compound, space group, system, method, remark, calculated band gap Eg [eV]
ordered Sn0.75Si0.75Ge0.5C, P3m1, +1% [1-100] uniaxial strain, r²SCAN+rVV10, -, 0.00
ordered W0.5Mo0.5STe, P3m1, -, GW (G₀W₀@PBE), "doubtful: the k-points may have missed a band edge, or a crossing of bands", 0.69